Simulation summary

Task: estimate the r²SCAN result for Al on Ga's site next to Ca on Ga's site in wurtzite GaN (P63mc) (charge -1).
Answer: Bader charge of Ga (one atom 4.8 Å from the defect's centre) 1.61 e